| Compound | Case | Method | Remark | Result |
|---|---|---|---|---|
| Hf0.5Zr0.5O2:(Al,Nb) in the polar Pca2₁ phase, on 12.5% and 12.5% of cation sites respectively | zero stress, single Hf12Zr12Al4Nb4O64 SQS, single domain, axis 1 ∥ long axis, axis 3 ∥ P (fluorite reference) | r2SCAN | not checked against measurements; uncertain, as one strain is very soft; functionals disagree widely | piezoelectric modulus d33 -35.3 pm/V |
| 2×1-reconstructed Si(001), otherwise Cl-terminated | reaction SiHCl3(g) → SiHCl2* + Cl* (dissociative adsorption) at the two atoms of one dimer (bare Si and bare Si), surface cell area 2.36 nm² | r²SCAN+rVV10 | not checked against measurements | adsorption energy before reaction, E(adsorbed) − E(separated) -0.60 eV; reaction energy relative to the separated reactants -2.16 eV |
| •N≡Si2Ga center near the Si3N4 interface with polar Al0.25Ga0.75N surfaces | 1.4 Å into the amorphous Si3N4 from interface 1, the metal face, (0001), of Al0.25Ga0.75N against Si3N4, total charge 0, reaction: N• + H2 → N-H + H | r²SCAN+rVV10 + transition-state theory with a kT/h prefactor | one path at one site in one model; not checked against measurements | lg(k_f/s⁻¹), ZPE-corrected, at 125 °C 6.2; lg(k_f/s⁻¹), ZPE-corrected, at 400 °C 9.2; log10 k_−1 (k_−1 in s⁻¹, reverse step, ZPE-corrected) at 125 °C 7.8; log10 k_−1 (k_−1 in s⁻¹, reverse step, ZPE-corrected) at 400 °C 10.1 |
| hydroxylated (101) face of α-cristobalite SiO2 with 4.9 OH nm⁻² present as single silanols | band of the torsion of OH bonded to Hf (one mode per cell) at the reacting site before the step Hf-O-H* + SiH3(NiPr2) → Hf-O-SiH3* + HNiPr2 (earlier: HfCl4 binds at O-H and loses Cl as HCl, then H2O replaces the grafted group's Cl with OH, releasing HCl (three times)), 1.6 nm² supercell | PBEsol | not checked against measurements; less sure, as it couples to atoms that were held; rough, from few k-points | in-plane IR intensity per cell (x + y) 9.2 km/mol |
| amorphous InGaZnO4 quenched at 270 K/ps | O atom (bonded to 1 Ga and 3 Zn; 3.99 Å from the defect) at an O vacancy holding one H (charge -1; as H on metal; the missing O was bonded to 1 In, 1 Ga and 2 Zn; nearest metals Ga at 1.9 Å, Zn at 2.1 Å, In at 2.3 Å, Ga at 2.4 Å and Zn at 2.5 Å) | LAK on r²SCAN geometries | such values missed their lab check; a learned potential made the glass; metals trap two of the electrons, and in HSE06 such forms are almost never as stable as charge +1 | NQCC C_Q for ¹⁷O 2.89 MHz |
| O-O dimer formed by self-trapped holes (peroxide, defect charge +2) in an amorphous oxide with cation ratio In:Ga:Zn = 1:1:2 | on atoms at most a few Å from an O site at the VB maximum, starting bond distances to Zn/Zn/In = 1.82/1.91/2.14 Å | HSE06 | a learned potential made the glass; not checked against measurements, and a related check on crystals missed; a single hole may be bound too weakly; one site in one model; its electronic state is unsure | effective correlation energy U_eff -1.16 eV |
| an isolated pair of neutral C and Br atoms | lowest electronic state found, relative to the separate atoms | scalar-relativistic ωB97M-V | not checked against measurements | interaction energy at a separation of 1.5 Å -1.701 eV; interaction energy at a separation of 1.6 Å -2.824 eV |
| amorphous indium gallium oxide with an atomic In:Ga ratio of 1:2 | O atom (bonded to 1 In and 2 Ga; 2.86 Å from the defect) at interstitial H (charge +1; as a hydroxyl; nearest metals Ga at 2.5 Å, In at 2.6 Å, In at 2.6 Å, In at 2.9 Å and In at 2.9 Å) | LAK on r²SCAN geometries | such values missed their lab check; a learned potential made the glass; includes a lasting rearrangement of the glass | NQCC C_Q for ¹⁷O 4.85 MHz |